First-principles data

N_O with added F near the a-Al2O3/a-InGaZnO4 interface (a-InGaZnO4 side of interface 1, d = 0.2 Å) was studied in r²SCAN (remark: one site in one model; one charge is only metastable; the glass itself may hold the carrier; the same calculation in HSE06 missed its lab check), where its E_t − E_v (-1/-2), a-InGaZnO4 equals 1.60 eV. Within TASK, interstitial O near a-SiO2 on a-InGaZnO4, model 2 (1.1 Å deep in a-InGaZnO4 from interface 2, coordination 2 In + 1 Zn (q = +2), 2 In + 1 Zn (q = -2)) (remark: one site in one model; a metastable level in HSE06; the glass itself may hold the carrier; not converged with the cell's size; the same calculation in HSE06 missed its lab check) is found to have an E_t − E_v (-1/-2), a-InGaZnO4 of 0.29 eV. Within HISS, V_O near the a-HfO2/a-InGaZnO4 interface (0.9 Å deep in the a-InGaZnO4 layer measured from interface 2, bonded to 2 Ga and 1 Hf) (remark: one site in one model; one charge is only metastable; the glass itself may hold the carrier; a nearby site is lower; a lower state of another sort isn't counted; a lower structure may be missing; the same calculation in HSE06 missed its lab check) is found to have an E_t − E_v (+2/0), a-InGaZnO4 of 4.24 eV.